Simulation summary

Task: estimate the DFT (PBEsol) result for In replacing Mg in trirutile-type MgBi2O6 (12.5% In).
Answer: calculated energy gap between occupied and unoccupied states 0.000 eV

Q: What does HSE06 hybrid DFT give for La replacing Ti in rutile titanium dioxide (25% La)?
A: The calculated energy gap between occupied and unoccupied states is 2.580 eV, the total magnetization of the cell is 1 Bohr magnetons and the max. atomic spin moment ms is 0.815 Bohr magnetons.

Q: What does HISS give for Se replacing Nb in cubic double perovskite strontium aluminum niobate (1 in 4)?
A: The calculated energy gap between occupied and unoccupied states is 1.479 eV, the total magnetization of the cell is 1 Bohr magnetons and the max. atomic spin moment ms is 0.191 Bohr magnetons.

Task: estimate the r²SCAN+D4+SOC result for laitakarite (Bi4Se3).
Answer: calculated energy gap between occupied and unoccupied states 0.000 eV

Task: estimate the HSE06 hybrid DFT result for a neutral Fe vacancy in RuFeP4 [P2/m] (24-atom cell).
Answer: calculated energy gap between occupied and unoccupied states 0.169 eV

Task: estimate the DFT (PBEsol) result for B substituting for Hg in zinc-blende HgSe [F-43m] (25% B).
Answer: calculated energy gap between occupied and unoccupied states 0.000 eV

Q: What does DD-r²SCANH give for P replacing In in InGaO3 II (1 in 8)?
A: The calculated energy gap between occupied and unoccupied states is 2.542 eV.

Task: estimate the DD-RSH-CAM result for Cl replacing Se (site 3 of 7) in InGa7TeSe7 [#156] (1 in 21).
Answer: calculated energy gap between occupied and unoccupied states 0.000 eV and max. atomic spin moment ms 0.073 Bohr magnetons

Task: estimate the HSE06 hybrid DFT result for a neutral missing H atom (site 7 of 11) in Sc4H11F [#8] (32-atom cell).
Answer: calculated energy gap between occupied and unoccupied states 0.000 eV

Task: estimate the optB88-vdW result for Cu replacing Sn in SnGe3Se3Te [#160] (1 in 4).
Answer: calculated energy gap between occupied and unoccupied states 0.000 eV

Q: What does PBE0 give for Hg6S2Se3Te [#115]?
A: The calculated energy gap between occupied and unoccupied states is 0.042 eV.

Q: What does HSE06 hybrid DFT give for neutral Li at an interstitial site in SnGe5 [#186] (48-atom cell)?
A: The calculated energy gap between occupied and unoccupied states is 0.000 eV.

Q: What does HISS give for vanadium replacing Ti in BaTiN2 [#129] (1 in 8)?
A: The calculated energy gap between occupied and unoccupied states is 2.389 eV, the total magnetization of the cell is 1 Bohr magnetons and the max. atomic spin moment ms is 0.806 Bohr magnetons.

Task: estimate the M08-SO result for Cs2K2OsO4 [C2/m].
Answer: calculated energy gap between occupied and unoccupied states 4.286 eV and max. atomic spin moment ms 1.530 Bohr magnetons

Q: What does DFT (PBEsol) give for Au substituting for V (10-fold site) in SrV3O7 [Pmmn] (16.7% Au)?
A: The calculated energy gap between occupied and unoccupied states is 0.000 eV.

Task: estimate the r2SCAN meta-GGA result for Cr substituting for S (site 2 of 3) in HfS3 [P21/m] (1 in 24) (remark: doubtful: the moment doesn't fit the electron count, so bands are partly filled on this k-mesh).
Answer: calculated energy gap between occupied and unoccupied states 0.000 eV

Task: estimate the HSE06 hybrid DFT result for P replacing O (site 1 of 3) in WAlO4 [#12] (12.5% P).
Answer: calculated energy gap between occupied and unoccupied states 0.862 eV, total magnetization of the cell 1 Bohr magnetons and max. atomic spin moment ms 0.196 Bohr magnetons

Task: estimate the MS-B86bl result for a neutral missing Cu atom in BaCuBi [#194] (24-atom cell).
Answer: calculated energy gap between occupied and unoccupied states 0.000 eV

Q: What does HISS give for In replacing vanadium in vanadyl molybdate [#85] (1 in 4)?
A: The calculated energy gap between occupied and unoccupied states is 2.922 eV, the total magnetization of the cell is 2 Bohr magnetons and the max. atomic spin moment ms is 0.785 Bohr magnetons.

Task: estimate the HSE06 hybrid DFT result for Cr replacing Cu in SrCuF4 [#140] (1 in 4).
Answer: calculated energy gap between occupied and unoccupied states 2.327 eV, total magnetization of the cell 7 Bohr magnetons and max. atomic spin moment ms 3.706 Bohr magnetons

Q: What does r²SCAN+D3(BJ)-ATM give for a neutral missing Sb atom (site 6 of 7) in InAl6Sb7 [#160] (42-atom cell)?
A: The calculated energy gap between occupied and unoccupied states is 0.000 eV.

Q: What does HSE06+D3(BJ) give for P replacing Se in Hf2SnS5Se [#156] (1 in 4)?
A: The calculated energy gap between occupied and unoccupied states is 0.000 eV.

Task: estimate the SOGGA result for a neutral missing Te atom in PtGeTe [#198] (24-atom cell).
Answer: calculated energy gap between occupied and unoccupied states 0.076 eV

Task: estimate the B3LYP result for neutral Cu at an interstitial site in vanadium(III) chloride [#162] (24-atom cell).
Answer: calculated energy gap between occupied and unoccupied states 0.527 eV, total magnetization of the cell 13 Bohr magnetons and max. atomic spin moment ms 1.958 Bohr magnetons

Task: estimate the DD-r²SCANH result for Cr replacing Mn in Mn2SCl2 [#12] (1 in 12).
Answer: calculated energy gap between occupied and unoccupied states 2.901 eV, total magnetization of the cell 1 Bohr magnetons and max. atomic spin moment ms 4.559 Bohr magnetons

Task: estimate the r²SCANh result for WMn2Si [P4/mmm].
Answer: calculated energy gap between occupied and unoccupied states 0.183 eV

Task: estimate the r2SCAN meta-GGA result for Si replacing Cu in chalcopyrite copper indium telluride (1 in 8).
Answer: calculated energy gap between occupied and unoccupied states 0.000 eV

Q: What does HSE06 hybrid DFT give for palladium diselenide [#61]?
A: The calculated energy gap between occupied and unoccupied states is 0.000 eV.

Task: estimate the DD-r²SCANH result for vanadium replacing Ga in α-gallium(III) oxide (1 in 16).
Answer: calculated energy gap between occupied and unoccupied states 4.460 eV, total magnetization of the cell 2 Bohr magnetons and max. atomic spin moment ms 1.863 Bohr magnetons

Task: estimate the r²SCAN+rVV10 result for Zn replacing Ca in CaCrF6 [#148] (1 in 4).
Answer: calculated energy gap between occupied and unoccupied states 0.673 eV

Q: What does HSE06 hybrid DFT give for Zn replacing Ga (next to 1 P and 3 Sb) in Ga4Al2P3Sb3 [#6] (1 in 8)?
A: The calculated energy gap between occupied and unoccupied states is 0.000 eV.

Task: estimate the B1WC result for a neutral In-on-Sb antisite defect (next to 4 In) in In3AlAs2Sb2 [#25] (32-atom cell) (remark: doubtful: the step to a band edge, which was taken from another method's bands, may not hold here).
Answer: calculated energy gap between occupied and unoccupied states 0.000 eV